DFT-r2SCAN run on Sc2CBr [R-3m], substrate: Mg(0001) finished: epitaxial strain on Mg(0001) (best simple match) = 9.0 %, lattice mismatch strain on Mg(0001) (best symmetry-preserving match) = 5.0 %, misfit strain for the best simple symmetry-preserving match to Mg(0001) = 9.0 %, smallest commensurate supercell area on Mg(0001) with at most 2% strain = 113 Å²